At the HSE level, α-Zn2V2O7 (space group C2/c) (-1% uniaxial strain along [001]) shows a computed smallest direct gap of 4.357 eV, an E_strain of 0.529 meV per atom and a uniaxial stress (tension positive) of -1.247 GPa.
According to GGA-PBEsol, Cu2ZnSiS2Se2 (space group Fmm2) (under 2 GPa) has a lowest zone-center optical phonon frequency (negative if imaginary) of 65.85 cm^-1.
At the GGA-PBEsol level, InAl3AsSb3 (space group Cm) shows an electron effective mass of 0.08 m₀.
At the PET-OMat-S+D3(BJ) (machine-learned potential) level, MgScNS (space group P4/mmm) (remark: without LO-TO splitting) shows a highest phonon wavenumber at q = 0 (without LO–TO splitting) of 472 cm^-1.
At the HSE03 level, NbV2Al (space group I4/mmm) shows a K0 of 164 GPa.
At the optPBE-vdW level, Ce3SnO8 (space group Pm-3m) shows an electron effective mass of 0.43 m₀.
At the GGA-PBEsol level, Ru4Zn2SnGe (space group P4/mmm) shows a formation energy per atom of -0.10 eV atom⁻¹.
According to r²SCAN+rVV10, Sn3GeO8 (space group Immm) (remark: doubtful: it includes the strain energy of another functional's geometry) has a formation energy per atom of -1.94 eV atom⁻¹.
According to MACE-MPA-0 (machine-learned potential), ScPt2Zn3 (space group Cmmm) has a V/N of 16.4 Å3/atom.
According to GGA-PBEsol, Cs2CdCl3I (space group I4mm) has a formation energy per atom of -1.61 eV atom⁻¹.
At the optB86b-vdW level, ScZrSi2P2 (space group P4mm) shows a computed energy gap of 0.00 eV.
According to HSE, Be2ZnHgS4 (space group P-42m) ((001)-plane biaxial strain: +1%) (remark: without LO-TO splitting) has a highest phonon wavenumber at q = 0 (without LO–TO splitting) of 537 cm^-1.
At the r²SCAN+D3(BJ)-ATM level, orthorhombic LaScO3 (under uniaxial strain of +2.4% in the [010] direction) shows an E_strain of 4.721 meV per atom and a uniaxial stress (tension positive) of 4.637 GPa.
According to PET-OMat-S (machine-learned potential), ZrTi3Sb2P2 (space group P3m1) has a shear modulus (VRH average) of 64.23 GPa, a VRH Young's modulus of 162.0 GPa, a single-crystal elastic constant C11 of 171.7 GPa, a single-crystal elastic constant C12 of 64.75 GPa, a single-crystal elastic constant C13 of 93.51 GPa and a single-crystal elastic constant C33 of 176.7 GPa.
At the PET-MAD-S 1.6 (machine-learned potential) level, FrScS2 (space group P6_3/mmc) (at the lattice parameters of FrScSe2) shows a lowest zone-center optical phonon frequency (negative if imaginary) of 25.22 cm^-1.
According to r²SCAN, Ga2AlSbTe3 (space group Cm) (at the lattice parameters of Ga2AlAsTe3) (remark: without LO-TO splitting) has a highest phonon wavenumber at q = 0 (without LO–TO splitting) of 381 cm^-1.
At the PET-OMat-S (machine-learned potential) level, Mg2Zn5Te7 (space group R3m) shows a lowest zone-center optical phonon frequency (negative if imaginary) of 19.08 cm^-1, a κl,avg (300 K) of 7.513 W m⁻¹ K⁻¹, a 300 K lattice thermal conductivity (LTC) transverse to the c axis of 7.896 W m⁻¹ K⁻¹, a κL,c(300 K) of 6.747 W m⁻¹ K⁻¹ and an average κL at 300 K (isotopically pure) of 7.712 W m⁻¹ K⁻¹.
According to PBEsol+DMFT, FeIr3 (space group P6_3/mmc) (remark: not the ground state) has a largest long-lived d-shell local moment in the paramagnetic state of 1.317 μ_B, a maximum instantaneous local moment of a d shell of 2.222 μ_B and a quasiparticle mass renormalisation of 1.711.
At the GGA-PBEsol level, Hf2WAl3 (space group R-3m) shows an electrical resistivity at 300 K of 40.0 micro-ohm cm.
At the r²SCAN level, YPtZnAl2 (space group I4mm) shows a V/N of 18.4 Å3/atom.
At the SCAN level, BaGa (space group Imma) shows a computed energy gap of 0.00 eV.
At the MACE-MPA-0 (machine-learned potential) level, ZrRhPtPd (space group Pmmm) shows a lowest zone-center optical phonon frequency (negative if imaginary) of 127.7 cm^-1.
At the PET-OMAD-S+D3(BJ) (machine-learned potential) level, RbKS (space group P42/mmc) (remark: without LO-TO splitting) shows a highest phonon wavenumber at q = 0 (without LO–TO splitting) of 193 cm^-1.
According to r²SCAN, Ag2Au3Zn (space group P4/mmm) (on the lattice of Ag2Pd3Zn) has a lowest zone-center optical phonon frequency (negative if imaginary) of 64.22 cm^-1.